At the r2SCAN+U level, K3PuF6 [P2_1/c, monoclinic] shows a nearest neighbours (Pu–F) of 2.27 Å and a nearest neighbours (K–F) of 2.57 Å. At the DFT-r2SCAN level, PdCu3Au [C2/c, monoclinic] shows a nearest neighbours (Cu–Cu) of 2.56 Å, a nearest neighbours (Pd–Cu) of 2.63 Å and a nearest neighbours (Cu–Au) of 2.64 Å. At the r2SCAN+U level, MnHf4(PO4)6 [R-3, rhombohedral] shows a nearest neighbours (P–O) of 1.51 Å, a nearest neighbours (Hf–O) of 2.00 Å and a nearest neighbours (Mn–O) of 2.28 Å. According to r2SCAN+rVV10, C15H15BrO3 [P2_1, monoclinic] has a nearest neighbours (C–H) of 1.08 Å, a nearest neighbours (C–O) of 1.21 Å, a nearest neighbours (C–C) of 1.37 Å and a nearest neighbours (C–Br) of 1.90 Å. According to DFT-r2SCAN, Cs2KIrF6 [Fm-3m, cubic] has a nearest neighbours (Ir–F) of 2.02 Å, a nearest neighbours (K–F) of 2.53 Å and a nearest neighbours (Cs–F) of 3.23 Å. At the DFT-r2SCAN level, YCuZnSi2 [I-4m2] shows a nearest neighbours (Si–Si) of 2.32 Å, a nearest neighbours (Cu–Si) of 2.43 Å, a nearest neighbours (Zn–Si) of 2.43 Å and a nearest neighbours (Y–Si) of 3.07 Å. At the r2SCAN+rVV10 level, TlAg2SbCl6 [R-3] shows a nearest neighbours (Sb–Cl) of 2.66 Å, a nearest neighbours (Ag–Cl) of 2.67 Å and a nearest neighbours (Tl–Cl) of 3.14 Å. At the r2SCAN+rVV10 level, MgHfSe3 [Cmc21] shows a nearest neighbours (Hf–Se) of 2.48 Å and a nearest neighbours (Mg–Se) of 2.59 Å. At the DFT-r2SCAN level, PuB2 (plutonium diboride) [P6/mmm, hexagonal] shows a nearest neighbours (B–B) of 1.84 Å and a nearest neighbours (Pu–B) of 2.73 Å. According to r2SCAN+rVV10, RbLi2AcBr6 [R-3, rhombohedral] has a nearest neighbours (Li–Br) of 2.73 Å, a nearest neighbours (Ac–Br) of 3.03 Å and a nearest neighbours (Rb–Br) of 3.40 Å. According to DFT-r2SCAN, Ti3NbSn2 [P-3m1, trigonal] has a nearest neighbours (Ti–Sn) of 2.75 Å and a nearest neighbours (Ti–Nb) of 2.86 Å. According to DFT-r2SCAN, KAgBeF5 [C2/c, monoclinic] has a nearest neighbours (Be–F) of 1.53 Å, a nearest neighbours (Ag–F) of 2.03 Å and a nearest neighbours (K–F) of 2.56 Å.